Formula; Case; Method; Remark; Result
cubic In2O3; F–vacancy complex (F_O–V_In), on the In site with 6 O neighbours at a mean 2.19 Å, net spin 1 μB at charge -1 and 0 μB at charge -2; DFT-r2SCAN; "one charge is never the lowest (negative U); such energies were too low in their lab check"; vertical photoionization energy (electron release from charge -2) 1.16 eV
inward hopping of P at the Rh (111) facet; 1.8 P atoms/nm², from its most stable site on the surface to that 2.15 to 4.3 Å deep; rev-vdW-DF2; "not checked against measurements; the saddle leads to a state with a displaced host atom"; "overall barrier (without zero-point energy) 3.85 eV; zero-point correction to the barrier 0 eV; rate prefactor (300 °C) 3.6e+12 s⁻¹"
reaction Ru(EtCp)(dmpd)* → Ru(EtCp)* + dmpd* on Ru(0001) precovered with 3.8 NH per nm²; 1.59 nm² cell, dmpd: 2,4-dimethylpentadienyl; optB88-vdW//rev-vdW-DF2; "the same calculation in rev-vdW-DF2 missed its lab check on clean surfaces' barriers; the barrier may be too high, as the path starts above the reactants' lowest state; the path may rise further; only an estimate, as no saddle converged"; "activation barrier from the adsorbed reactant 1.67 eV; energy of the transition state relative to the gas-phase reactant 0.72 eV"
cyclo[C(CH2CH3)(SiI3)CHCHCHCH]_ads → cyclo[C(CH2CH3)(SiI2)CHCHCHCH]_ads + I_ads at the Co/Si-terminated CoSi2(110) surface; -; RPBE//rev-vdW-DF2; not checked against measurements; reaction energy (each species adsorbed separately) -0.89 eV
H-terminated Si(001)-(2×1) under +1.5% biaxial strain; neutral Bi atom on Si's site, 2.44 nm² cell; rev-vdW-DF2//r2SCAN+rVV10; r2SCAN+rVV10 missed its lab check; "segregation energy from the ninth atomic layer to the top atomic layer (negative if favourable) 0.14 eV; segregation energy from the ninth atomic layer to the second atomic layer (negative if favourable) -0.32 eV; segregation energy from the ninth atomic layer to the third atomic layer (between the dimer rows) (negative if favourable) -0.25 eV; segregation energy from the ninth atomic layer to the third atomic layer (under a dimer row) (negative if favourable) 0.09 eV; segregation energy from the ninth atomic layer to the fourth atomic layer (between the dimer rows) (negative if favourable) -0.18 eV; segregation energy from the ninth atomic layer to the fourth atomic layer (under a dimer row) (negative if favourable) 0.21 eV"
amorphous Ga-Zn-O with Ga:Zn = 5:1; O atom (of those within 4 Å) whose 1s level changes most at an O vacancy (charge +2); r2SCAN with half a core hole; "such values missed their lab check; a learned potential made the glass; some sites include a lasting rearrangement of the glass"; "scatter (1σ) of the shift of the centroid of the O K-edge absorption (over 35 sites) 0.33 eV; shift of the centroid of the O K-edge absorption (relative to the same atom without the defect, mean over the 6 sites where it's bonded to 2 Ga and 1 Zn) -0.02 eV; shift of the centroid of the O K-edge absorption (relative to the same atom without the defect, mean over the 20 sites where it's bonded to 3 Ga) -0.19 eV; shift of the centroid of the O K-edge absorption (relative to the same atom without the defect, mean over the 5 sites where it's bonded to 3 Ga and 1 Zn) -0.06 eV"
Al(N(CH3)2)Cl2/Ni2Al3(10-11) (Al-terminated); -; rev-vdW-DF2; -; "zero-point energy change on adsorption 0.02 eV; net Bader charge on the adsorbate -1.33 e; work function change on adsorption (one adsorbate per 1.21 nm²) 0.40 eV; highest harmonic wavenumber of the adsorbate 3000 cm-1"
gaseous MoCl(NCMe)2; name: bis(acetonitrile)chloromolybdenum; binary-encounter-Bethe (BEB) theory on G0W0 levels//ωB97X-D3(BJ); not checked against measurements; "total electron-impact ionization cross section at 8 eV 0.0146 Å²; total electron-impact ionization cross section at 10 eV 0.468 Å²; total electron-impact ionization cross section at 12 eV 1.27 Å²; total electron-impact ionization cross section at 15 eV 3.74 Å²; total electron-impact ionization cross section at 20 eV 8.75 Å²; total electron-impact ionization cross section at 30 eV 15.7 Å²"